Simulation summary

1. near-interface Al-O bond in amorphous Al$_{2}$O$_{3}$/SnO(001), 0.4 Å into the amorphous Al2O3 from interface 1, total charge 0, reaction: Al-O + H2 → Al-H + H-O: r²SCAN+rVV10 + harmonic transition-state theory (remark: one path at one site in one model; an end point may not be fully relaxed; may include a change elsewhere in the stack; the products have a lower arrangement; only H's modes are counted, with one too many at the saddle; no tunnelling; not checked against measurements) kinetic isotope effect on the reverse rate, hydrogen over deuterium (at 125 °C) 1.5, kinetic isotope effect on the reverse rate, hydrogen over deuterium (at 400 °C) 1.2
2. TS1 for Zr–O cleavage by H$_{2}$SO$_{4}$ in the ZrO$_{2}$ cluster model Zr(OH)$_{3}$-OZr(OH)$_{3}$ in aqueous solution, 3 further explicit waters, etchant at 1 mol/L, its parts already together, a path on which the metal first binds the new group; at this point: Zr-O forms: ωB97M-V/SMD//B3LYP-D4 Zr-O Wiberg bond order (bond to the leaving group) 1.04
3. α-quartz SiO2 (P3221), C on Si's site next to interstitial H, net spin 1 μB at charge 0 and 0 μB at charge -1, in a metastable form at charge 0: DD-r²SCAN (remark: one charge is never the lowest (negative U); such values missed their lab check) emission width at 0 K (hole capture at charge -1) 0.58 eV
4. manganese at the symmetric [1-10] tilt boundary Σ3 (112) of fcc iridium, dopant on Ir site, 2.76 dopant atoms/nm²: PBEsol + Landauer transport (remark: the same calculation in r2SCAN missed its lab check on pure metals' clean boundaries; what a magnetic solute adds depends strongly on the functional; may not be converged) specific resistance of one spin channel alone (spin up) 1.22 fΩ m², specific resistance of one spin channel alone (spin down) 1.38 fΩ m²
5. hydroxylated monoclinic HfO$_{2}$(-111) surface (2.3 terminal OH/nm², 2.3 bridging OH/nm²), Mo atom (in Cl3HMoO; bonded to O and 3 Cl, and to 2 O of the surface) of the adsorbed product of the step O-MoCl4* + H2O → O-MoCl3(OH)* + HCl (earlier: MoCl5 binds at O-H and loses Cl as HCl), at a coverage of 0.76/nm²: r²SCAN on r²SCAN+rVV10 geometries (remark: the product may have lower forms) Bader charge of Mo (ground state) 2.31 e, Bader charge of Mo (with the core hole, counting its charge) 2.05 e, local spin moment of Mo (ground state) 0.85 μB, local spin moment of Mo (with the core hole) 0.72 μB, adsorbate's gain of Bader electrons with the core hole (which overstates the charge transfer) 0.63
6. isolated slab of 6 cation layers cleaved from bulk Fm-3m fluorite CeO$_{2}$ parallel to (111), bare 1×2 supercell of 102 Å² with 2 Y substituting for Ce and 1 O vacancy, dopants in cation layer 2 from the surface: r²SCAN on r²SCAN+rVV10 geometries (remark: the same calculation in r2SCAN+rVV10 missed its lab check) segregation energy from the film's middle (negative if favorable) -0.107 eV per Y
7. MgO (magnesia), mercury-on-magnesium substitution (HgMg), charge -1, spin 1/2, about Oh symmetry, nucleus: Mg with 6 O at 2.10 to 2.11 Å, 5.15 Å from the atom with the most spin, mean of 24 alike: DD-PBE0 on HSE06 geometries quadrupole coupling eQVzz/h of ²⁵Mg 0.46 MHz, net spin on the atom (in its Voronoi cell) 0.000 electrons
8. AlN (aluminum nitride), titanium-on-aluminum substitution neighboring a zinc-on-aluminum substitution (TiAl–ZnAl), charge -1, spin 1/2, about Cs symmetry, nucleus: N with 2 Al at 1.84 Å, 1 Ti at 1.90 Å and 1 Zn at 2.05 Å, 1.9 Å from the atom with the most spin: HSE06 hybrid DFT net p spin on the atom (in its PAW sphere) -0.016 electrons
9. Ge(110), with one H on each top Ge atom, after replacing 2.2 H per nm² by Br, 1.36 nm² cell: r²SCAN+rVV10 number of broken back bonds in the cell 0
10. amorphous Al2O3 on amorphous In3GaZn2O8, Zn atom (bonded to 4 O at 1.95 to 2.07 Å; 1.3 Å from the defect's centre; 0.7 Å into the amorphous In3GaZn2O8 from the interface) at an In vacancy with added 2 H (charge +1; 1.5 Å into the amorphous In3GaZn2O8 from the interface) in a stack: HSE06 hybrid DFT (remark: one small model of the interface; includes a wider rearrangement of the stack) intrinsic-atomic-orbital (IAO) charge of Zn (ground state) 1.54 e
11. amorphous In-Ga-O with In:Ga = 2:1, O atom (bonded to 3 In and 1 Ga at 1.93 to 2.41 Å), quenched, defect-free, sample ID 4: r2SCAN meta-GGA (remark: such values missed their lab check; a learned potential made the glass) quadrupole coupling C_Q of ¹⁷O -2.66 MHz, field-gradient asymmetry η 0.38
12. extra H atom at an interstitial site near the amorphous La$_{2}$O$_{3}$/amorphous SiO$_{2}$ interface, 2.4 Å deep in the amorphous SiO$_{2}$ measured from interface #1, number of bonds: 1 to O for charge +1 e, 1 to Si for charge -1 e: HISS (remark: one site in one model; includes a wider rearrangement of the stack; not converged with the cell's size; the same calculation in HSE06 missed its lab check) effective correlation energy U (charge 0) -2.00 eV
13. protonolysis reaction GaF$_{3}$ + (CH$_{3}$)$_{3}$CNH$_{2}$ → Ga((CH$_{3}$)$_{3}$CNH)F$_{2}$ + HF in the gas phase: collision-limit rate theory on r²SCAN-D4//ωB97X-D3(BJ) (remark: the same calculation in ωB97M-V missed its lab check on rates; no saddle was found, and the real rate may be far lower; the pair may be trapped as a complex) log10 of an upper bound on the rate constant in cm³ molecule⁻¹ s⁻¹ (100 °C, high-pressure limit) -12.9, log10 of an upper bound on the rate constant in cm³ molecule⁻¹ s⁻¹ (200 °C, high-pressure limit) -12.3, log10 of an upper bound on the rate constant in cm³ molecule⁻¹ s⁻¹ (300 °C, high-pressure limit) -11.9, log10 of an upper bound on the rate constant in cm³ molecule⁻¹ s⁻¹ (400 °C, high-pressure limit) -11.6
14. solid Ba(C11H21N2)2 (C11H21N2 has SMILES CC(=CC(C)=NC(C)C)[N-]C(C)C), molecular crystal, space group C2/c, 2 formula units per primitive cell, hypothetical packing copied from the Sr analogue: PBE0-D4//rev-vdW-DF2 (remark: the same calculation in rev-vdW-DF2 missed its lab check on differences between like compounds; melting and decomposition are ignored; this method overstates metal-organics' vapor pressures, on average over tenfold; a very soft mode may overstate the entropy and pressure) log10 of the vapor pressure in Pa (25 °C) -1.5, log10 of the vapor pressure in Pa (125 °C) 3.8, log10 of the vapor pressure in Pa (175 °C) 5.6, log10 of the vapor pressure in Pa (225 °C) 7.0, sublimation temperature at a vapor pressure of 1 Torr 360 K
15. surface reaction Si$_{2}$H$_{6}$* → SiH$_{3}$SiH$_{2}$* + H* over CoSi(100) (Co/Si termination) at an acac coverage of 2.6 per nm², 1.56 nm² cell, acac: acetylacetonate: harmonic transition-state theory on RPBE//rev-vdW-DF2 (remark: the surface itself rearranges; the layer rearranges into a higher form than its reference, and a lower one may exist; it may split as it lands; the reactant is unbound in this method, so this means little) log10 of the forward rate constant in s⁻¹ (200 °C) 11.9, log10 of the forward rate constant in s⁻¹ (300 °C) 12.1, log10 of the forward rate constant in s⁻¹ (400 °C) 12.3
16. amorphous HfO$_{2}$ film with TaN(001) top and bottom electrodes and 4.8 × 10¹⁴ cm⁻² of extra oxygen, added Si atom (bonded to 4 O at 1.60 to 1.68 Å; 3.0 Å into the amorphous HfO2 from the electrode's outer plane) at Si on Hf's site (3.0 Å into the amorphous HfO2 from the electrode's outer plane) in a stack: LAK ΔSCF on r²SCAN geometries (remark: atoms' shifts narrowly missed their lab check; one small model of the interface; the stack has a lower, rebuilt form; includes a wider rearrangement of the stack; the oxide's binding energies are probably too high) core-level Si 2p binding energy (from the Fermi level, calibrated to one measured line) 103.24 eV